First-principles data

According to DFT-r2SCAN, Hf2ZrNiCu2Ga3 (Amm2) has an imaginary part of the dielectric constant due to interband transitions at 0.5 eV of 40, an imaginary part of the dielectric constant due to interband transitions at 0.75 eV of 39, an imaginary part of the dielectric constant due to interband transitions at 1 eV of 32, an imaginary part of the dielectric constant due to interband transitions at 1.25 eV of 26, an imaginary part of the dielectric constant due to interband transitions at 1.5 eV of 30 and an imaginary part of the dielectric constant due to interband transitions at 2 eV of 21.

At the DFT-r2SCAN level, Sr₂RhCuZn₆ (Fm3̄m) shows an imaginary part of the dielectric constant due to interband transitions at 3 eV of 14 and an imaginary part of the dielectric constant due to interband transitions at 5 eV of 5.4.

According to DFT-r2SCAN, Ni₃ZnGa₂ (P4/mmm) has an imaginary part of the dielectric constant due to interband transitions at 0.5 eV of 29, an imaginary part of the dielectric constant due to interband transitions at 0.75 eV of 9.5, an imaginary part of the dielectric constant due to interband transitions at 1 eV of 6.2, an imaginary part of the dielectric constant due to interband transitions at 1.25 eV of 7.2, an imaginary part of the dielectric constant due to interband transitions at 1.5 eV of 8.8 and an imaginary part of the dielectric constant due to interband transitions at 2 eV of 9.0.

According to r2SCAN+rVV10, Y8As3PTe4 (R-3m) has an imaginary part of the dielectric constant due to interband transitions at 3 eV of 7.2 and an imaginary part of the dielectric constant due to interband transitions at 5 eV of 10.

At the DFT-r2SCAN level, V₆NiAu (Pm3̄) shows an imaginary part of the dielectric constant due to interband transitions at 0.5 eV of 98, an imaginary part of the dielectric constant due to interband transitions at 0.75 eV of 69, an imaginary part of the dielectric constant due to interband transitions at 1 eV of 54, an imaginary part of the dielectric constant due to interband transitions at 1.25 eV of 51, an imaginary part of the dielectric constant due to interband transitions at 1.5 eV of 47 and an imaginary part of the dielectric constant due to interband transitions at 2 eV of 34.

According to DFT-r2SCAN, LaPt6B2 (P6/mmm) has an imaginary part of the dielectric constant due to interband transitions at 0.5 eV of 35, an imaginary part of the dielectric constant due to interband transitions at 0.75 eV of 24, an imaginary part of the dielectric constant due to interband transitions at 1 eV of 16, an imaginary part of the dielectric constant due to interband transitions at 1.25 eV of 13, an imaginary part of the dielectric constant due to interband transitions at 1.5 eV of 17 and an imaginary part of the dielectric constant due to interband transitions at 2 eV of 17.

At the r2SCAN+rVV10 level, Ca3Rh (Cmcm) shows an imaginary part of the dielectric constant due to interband transitions at 0.5 eV of 40, an imaginary part of the dielectric constant due to interband transitions at 0.75 eV of 36, an imaginary part of the dielectric constant due to interband transitions at 1 eV of 32, an imaginary part of the dielectric constant due to interband transitions at 1.25 eV of 23, an imaginary part of the dielectric constant due to interband transitions at 1.5 eV of 15 and an imaginary part of the dielectric constant due to interband transitions at 2 eV of 11.

According to DFT-r2SCAN, NbNi4 (Imma) has an imaginary part of the dielectric constant due to interband transitions at 3 eV of 22 and an imaginary part of the dielectric constant due to interband transitions at 5 eV of 7.9.

At the DFT-r2SCAN level, CoPt₄ (I4/mmm) shows an imaginary part of the dielectric constant due to interband transitions at 0.5 eV of 112, an imaginary part of the dielectric constant due to interband transitions at 0.75 eV of 72, an imaginary part of the dielectric constant due to interband transitions at 1 eV of 48, an imaginary part of the dielectric constant due to interband transitions at 1.25 eV of 39, an imaginary part of the dielectric constant due to interband transitions at 1.5 eV of 31 and an imaginary part of the dielectric constant due to interband transitions at 2 eV of 23.

According to DFT-r2SCAN, Hf₆CoPt₂ (Amm2) has an imaginary part of the dielectric constant due to interband transitions at 3 eV of 14 and an imaginary part of the dielectric constant due to interband transitions at 5 eV of 10.

At the DFT-r2SCAN level, ScV2Al20 (Fd-3m) shows an imaginary part of the dielectric constant due to interband transitions at 3 eV of 24 and an imaginary part of the dielectric constant due to interband transitions at 5 eV of 7.1.

According to DFT-r2SCAN, HfZr₅C₅ (C2/m) has an imaginary part of the dielectric constant due to interband transitions at 0.5 eV of 30, an imaginary part of the dielectric constant due to interband transitions at 0.75 eV of 20, an imaginary part of the dielectric constant due to interband transitions at 1 eV of 21, an imaginary part of the dielectric constant due to interband transitions at 1.25 eV of 20, an imaginary part of the dielectric constant due to interband transitions at 1.5 eV of 22 and an imaginary part of the dielectric constant due to interband transitions at 2 eV of 17.

According to DFT-r2SCAN, PuGe₃ (Pm3̄m) has an imaginary part of the dielectric constant due to interband transitions at 3 eV of 17 and an imaginary part of the dielectric constant due to interband transitions at 5 eV of 8.4.

According to DFT-r2SCAN, Ni₆GaAs (P4/mmm) has an imaginary part of the dielectric constant due to interband transitions at 0.5 eV of 37, an imaginary part of the dielectric constant due to interband transitions at 0.75 eV of 49, an imaginary part of the dielectric constant due to interband transitions at 1 eV of 67, an imaginary part of the dielectric constant due to interband transitions at 1.25 eV of 69, an imaginary part of the dielectric constant due to interband transitions at 1.5 eV of 60 and an imaginary part of the dielectric constant due to interband transitions at 2 eV of 27.

At the DFT-r2SCAN level, Nb₇Ru (I4/mmm) shows an imaginary part of the dielectric constant due to interband transitions at 0.5 eV of 98, an imaginary part of the dielectric constant due to interband transitions at 0.75 eV of 72, an imaginary part of the dielectric constant due to interband transitions at 1 eV of 49, an imaginary part of the dielectric constant due to interband transitions at 1.25 eV of 38, an imaginary part of the dielectric constant due to interband transitions at 1.5 eV of 32 and an imaginary part of the dielectric constant due to interband transitions at 2 eV of 29.

According to DFT-r2SCAN, BaZn₆Ga₁₂ (R3̄m) has an imaginary part of the dielectric constant due to interband transitions at 3 eV of 11 and an imaginary part of the dielectric constant due to interband transitions at 5 eV of 2.8.